Mo_Si substitutional defect near the interface of amorphous SiO<sub>2</sub> on 1L MoS<sub>2</sub>, 3.1 Å into the amorphous SiO2 from interface 2, at a site bonded to 4 O, Fermi level at the VBM of monolayer MoS2, against bcc Mo and Si; r2SCAN+rVV10 (remark: one site in one model; includes a wider rearrangement of the stack; the defect moves or rebonds away from this site; not converged with the cell's size; not checked against measurements); formation energy (charge -1) 6.45 eV
NH<sub>2</sub> adsorbed on Rh(111) already carrying 11.9 F adatoms per square nanometre, surface cell area 1.01 nm²; optB88-vdW//rev-vdW-DF2 (remark: the same calculation in rev-vdW-DF2 missed its lab check on clean surfaces; the layer rearranges into a higher form than its reference, and a lower one may exist); formation energy (against NH3(g) and H2(g)) -0.31 eV; change in adsorption energy from the clean surface (positive if weaker) 0.17 eV
O vacancy near the interface of a HfO<sub>2</sub> and SiO<sub>2</sub> bilayer on Si(110), HfO<sub>2</sub> outermost, 1.9 Å into the amorphous SiO2 from interface 1, the upper (110) face of Si against SiO2, at a site bonded to 2 Si, Fermi level at the VBM of Si, against O2 molecules; HSE06 (remark: one site in one model; not checked against measurements); formation energy (charge 0) 4.86 eV
SiH<sub>3</sub>SiHSiH<sub>3</sub> on Si-terminated NbSi<sub>2</sub>(10-12) with 13.7 preadsorbed Si atoms per nm², surface cell area 1.53 nm²; rev-vdW-DF2 (remark: this method missed its lab check on clean surfaces; the layer has a lower arrangement that the search missed); formation energy (against SiH4(g) and H2(g)) -0.96 eV